DFT results

According to BEEF-vdW, interstitial boron in Ru7Ta [P-6m2, no. 187] has a binding energy of one added B atom of 0.16 eV, a volume that one added B atom takes up of 8.2 Å³ and a change of the cell's net moment with one B atom added of 0.00 μB. At the DFT (r2SCAN) level, interstitial boron in delta-Al3FeSi2 [Pbcn, no. 60] shows a binding energy of one added B atom of -1.03 eV, a volume that one added B atom takes up of 5.0 Å³ and a change of the cell's net moment with one B atom added of 0.00 μB. According to DFT (r2SCAN), interstitial boron in Ga3Au3Ca [P2_1/m, no. 11] (remark: with the framework broken) has a binding energy of one added B atom of -1.56 eV. According to DFT (r2SCAN), interstitial B in Co7Ga3 [C2/m] has a binding energy of one added B atom of -0.55 eV, a volume that one added B atom takes up of 7.8 Å³ and a change of the cell's net moment with one B atom added of -1.03 μB. At the DFT (r2SCAN) level, interstitial B in Co13Ir2 [P-1] shows a binding energy of one added B atom of -0.83 eV, a volume that one added B atom takes up of 4.4 Å³ and a change of the cell's net moment with one B atom added of -1.7 μB. According to DFT (r2SCAN), interstitial B in MgPt5 [Cmmm] has a binding energy of one added B atom of 0.39 eV, a volume that one added B atom takes up of 10.8 Å³ and a change of the cell's net moment with one B atom added of 0.00 μB. According to DFT (r2SCAN), interstitial boron in A15 Nb3Te has a binding energy of one added B atom of -2.78 eV, a volume that one added B atom takes up of 14.7 Å³ and a change of the cell's net moment with one B atom added of 0.00 μB. According to DFT (r2SCAN), interstitial B in LaNi4Si [Cmmm] has a binding energy of one added B atom of -0.91 eV, a volume that one added B atom takes up of 16.7 Å³ and a change of the cell's net moment with one B atom added of 0.00 μB.